[PBE+D3(BJ)] tungsten molybdenum oxide WMoO4 [P-6m2], -3% biaxial strain in the (0001) plane, other dimensions held: mean distance to the nearest neighbour = 2.019 Å, shortest distance from Mo to its first shell of neighbours = 2.013 Å, longest distance from Mo to its first shell of neighbours = 2.013 Å
[DFT-LDA] Ge2SeTe [P4/mmm], at 0.5 GPa: volume = 23 Å³/atom